| formula | space group | functional | result |
|---|---|---|---|
| Sc₄RuIr₂ | No. 166 | r²SCAN | interband contribution to ε2 at 0.5 eV 70; interband contribution to ε2 at 0.75 eV 54; interband contribution to ε2 at 1 eV 45; interband contribution to ε2 at 1.25 eV 33; interband contribution to ε2 at 1.5 eV 23; interband contribution to ε2 at 2 eV 13 |
| LaSnOSe2 | P4/nmm | r2SCAN+rVV10 | interband contribution to ε2 at 0.5 eV 0.21; interband contribution to ε2 at 0.75 eV 0.84; interband contribution to ε2 at 1 eV 1.8; interband contribution to ε2 at 1.25 eV 4.2; interband contribution to ε2 at 1.5 eV 6.4; interband contribution to ε2 at 2 eV 3.2 |
| BaEu₂PtO₅ | No. 117 | r²SCAN | interband contribution to ε2 at 3 eV 0.34; interband contribution to ε2 at 5 eV 2.3 |
| CaAgAu2Ga2 | P-3m1 | r²SCAN | interband contribution to ε2 at 0.5 eV 41; interband contribution to ε2 at 0.75 eV 17; interband contribution to ε2 at 1 eV 18; interband contribution to ε2 at 1.25 eV 29; interband contribution to ε2 at 1.5 eV 20; interband contribution to ε2 at 2 eV 15 |